DFT results

| Crystal | Space group | Case | observed | Theory | Result |
|---|---|---|---|---|---|
| tetragonal AlCu₂GaS₄ | I4̄ | - | - | HSE06 | electronic contribution to the dielectric constant 5.81; minimum optical phonon frequency at q = 0 80 cm⁻¹; highest zone-centre vibrational frequency including the LO shift 474 cm⁻¹ |
| trigonal S₂Zr | P3̄m1 | temperature: 300 | thermal conductivity = 2.22 W/(m K) | Boltzmann equation in PET-OMAD, on a structure that the potential relaxed and DFT didn't | mean lattice thermal conductivity κL at 300 K (BTE, machine learning potential) 10.88 W/mK; MLIP-BTE lattice thermal conductivity κL in the best-conducting direction at 300 K 15.41 W/mK; smallest eigenvalue of κ_lat (ML potential, phonon BTE, T = 300 K) 1.84 W/mK; ratio of κL along the most conductive direction to that along the least conductive at 300 K (Boltzmann transport, ML interatomic potential) 8.39; directionally averaged lattice thermal conductivity κL of the isotopically pure crystal at 300 K from the phonon BTE with an ML potential 11.06 W/mK; average phonon linewidth as a percentage of frequency at 300 K from a BTE calculation with a machine learning potential (MLP) 3.50 % |